Computed values

GeMg₂O₆Ti (R3, no. 146)
functional: r2SCANh
remark: doubtful: it includes the strain energy of another functional's geometry
excess enthalpy over a mechanical mixture of R3̄ MgTiO₃ and R3̄ MgGeO₃: 25.71 meV/atom